We ran DFT-PBEsol on VNbS4 in P2/m and found that its closest interatomic contact involving vanadium is 2.320 Å.